First-principles data

amorphous InGaZnO4, O atom (bonded to 2 Ga and 1 Zn; 3.50 Å from the defect) at an O vacancy holding two H (charge 0; as two H on metals; the missing O was bonded to 2 Ga and 1 Zn; nearest metals Ga at 1.9 Å, Zn at 2.1 Å, Ga at 2.5 Å, Ga at 3.1 Å and Zn at 3.4 Å) by r²SCAN (remark: such values missed their lab check; a learned potential made the glass) => NQCC C_Q for ¹⁷O 4.19 MHz, ηQ 0.28
amorphous oxide with a metal composition of In:Ga:Zn = 2:1:1, O atom (bonded to 2 In, 1 Ga and 1 Zn; 2.49 Å from the defect) at interstitial H (charge -1; as a hydroxyl; nearest metals Ga at 2.4 Å, Zn at 2.6 Å, Ga at 2.6 Å, Ga at 2.6 Å and In at 2.9 Å) by r²SCAN (remark: such values missed their lab check; a learned potential made the glass; the structure isn't a minimum in HSE06; metals trap two of the electrons, and in HSE06 such forms are almost never as stable as charge +1; includes a lasting rearrangement of the glass) => NQCC C_Q for ¹⁷O -2.95 MHz, ηQ 0.08
amorphous indium zinc oxide with an atomic In:Zn ratio of 2:1, O atom (bonded to 4 In; 2.58 Å from the defect) at an O vacancy (charge +2; the missing O was bonded to 3 In; nearest metals In at 2.2 Å, In at 2.4 Å, In at 2.6 Å, In at 3.2 Å and Zn at 3.3 Å) by HSE06 on r2SCAN geometries (remark: such values missed their lab check; a learned potential made the glass; the sign means little, as η is near 1) => NQCC C_Q for ¹⁷O 2.88 MHz
amorphous In-Ga-Zn oxide (In:Ga:Zn = 4:2:3), O atom (bonded to 2 In, 1 Ga and 1 Zn; to 2 In and 1 Ga without the defect; 2.63 Å from the defect) at an O vacancy holding one H (charge +1; as H on metal; the missing O was bonded to 1 In, 1 Ga and 1 Zn; nearest metals Ga at 2.0 Å, Zn at 2.0 Å, In at 2.2 Å, In at 3.2 Å and In at 3.3 Å) by LAK on r2SCAN geometries (remark: such values missed their lab check; a learned potential made the glass; includes a lasting rearrangement of the glass) => NQCC C_Q for ¹⁷O 4.04 MHz
amorphous indium gallium oxide with an atomic In:Ga ratio of 1:5, O atom (bonded to 3 Ga; 2.81 Å from the defect) at interstitial H (charge -1; as H on metal; nearest metals Ga at 1.5 Å, Ga at 2.5 Å, In at 2.5 Å, Ga at 3.0 Å and Ga at 3.2 Å) by r²SCAN (remark: such values missed their lab check; a learned potential made the glass; usually not the lowest form at this charge; includes a lasting rearrangement of the glass) => NQCC C_Q for ¹⁷O 6.10 MHz, ηQ 0.41
amorphous In-Zn oxide (In:Zn = 1:3), O atom (bonded to 2 In and 1 Zn; to 2 In and 2 Zn without the defect; 2.54 Å from the defect) at an O vacancy holding one H (charge +1; as H on metal; the missing O was bonded to 2 In and 2 Zn; nearest metals Zn at 1.8 Å, Zn at 2.3 Å, In at 2.5 Å, In at 2.6 Å and Zn at 2.8 Å) by HSE06 on r2SCAN geometries (remark: such values missed their lab check; a learned potential made the glass) => NQCC C_Q for ¹⁷O 4.96 MHz
amorphous oxide with a metal composition of In:Ga:Zn = 1:1:2, O atom (bonded to 2 In and 1 Ga at 1.84 to 2.06 Å), pristine structure from quench run 2 by r2SCAN with semicore states (remark: such values missed their lab check; a learned potential made the glass) => NQCC C_Q for ¹⁷O 6.29 MHz
amorphous indium zinc oxide with an atomic In:Zn ratio of 1:5, O atom (bonded to 1 In and 3 Zn; 3.77 Å from the defect) at interstitial H (charge +1; as a hydroxyl; nearest metals Zn at 2.4 Å, In at 2.8 Å, Zn at 2.8 Å, Zn at 2.8 Å and In at 2.9 Å) by LAK on r2SCAN geometries (remark: such values missed their lab check; a learned potential made the glass; includes a lasting rearrangement of the glass; the sign means little, as η is near 1) => NQCC C_Q for ¹⁷O -2.74 MHz
amorphous Ga2O3, O atom (bonded to 3 Ga; 3.98 Å from the defect) at an O vacancy holding one H (charge -1; as H on metal; the missing O was bonded to 3 Ga; nearest metals Ga at 1.7 Å, Ga at 1.9 Å, Ga at 2.2 Å, Ga at 2.7 Å and Ga at 3.2 Å) by HSE06 on r2SCAN geometries (remark: such values missed their lab check; a learned potential made the glass; metals trap two of the electrons, and in HSE06 such forms are almost never as stable as charge +1) => NQCC C_Q for ¹⁷O 4.58 MHz
amorphous In-Ga-Zn oxide (In:Ga:Zn = 5:1:3), O atom (bonded to 1 In and 3 Zn at 1.84 to 2.21 Å), defect-free, quenched sample 1 by r²SCAN (remark: such values missed their lab check; a learned potential made the glass) => NQCC C_Q for ¹⁷O -2.42 MHz, ηQ 0.75
amorphous oxide with a metal composition of In:Ga:Zn = 3:1:1, O atom (bonded to 3 In; 3.78 Å from the defect) at an O vacancy holding one H (charge -1; as H on metal; the missing O was bonded to 3 In; nearest metals In at 1.8 Å, In at 2.0 Å, In at 2.5 Å, Zn at 2.6 Å and In at 3.6 Å) by LAK on r2SCAN geometries (remark: such values missed their lab check; a learned potential made the glass; metals trap two of the electrons, and in HSE06 such forms are almost never as stable as charge +1) => NQCC C_Q for ¹⁷O 4.03 MHz
amorphous oxide with a metal composition of In:Ga:Zn = 5:1:6, O atom (bonded to 3 Zn; 2.81 Å from the defect) at an O vacancy holding one H (charge -1; as H on metal; the missing O was bonded to 2 In and 2 Zn; nearest metals Zn at 2.0 Å, Zn at 2.1 Å, In at 2.1 Å, In at 2.3 Å and In at 3.7 Å) by HSE06 on r2SCAN geometries (remark: such values missed their lab check; a learned potential made the glass; metals trap two of the electrons, and in HSE06 such forms are almost never as stable as charge +1; includes a lasting rearrangement of the glass; the sign means little, as η is near 1) => NQCC C_Q for ¹⁷O 3.06 MHz
amorphous gallium zinc oxide with an atomic Ga:Zn ratio of 5:1, O atom (bonded to 3 Ga; 2.85 Å from the defect) at an O vacancy holding two H (charge 0; as two H on metals; the missing O was bonded to 3 Ga; nearest metals Ga at 1.6 Å, Ga at 2.0 Å, Ga at 2.1 Å, Ga at 3.5 Å and Ga at 3.5 Å) by LAK on r2SCAN geometries (remark: such values missed their lab check; a learned potential made the glass) => NQCC C_Q for ¹⁷O 4.97 MHz
amorphous indium zinc oxide with an atomic In:Zn ratio of 1:1, O atom (bonded to 2 In and 2 Zn at 1.92 to 2.13 Å), pristine structure from quench run 2 by HSE06 on r2SCAN geometries (remark: such values missed their lab check; a learned potential made the glass) => NQCC C_Q for ¹⁷O 1.60 MHz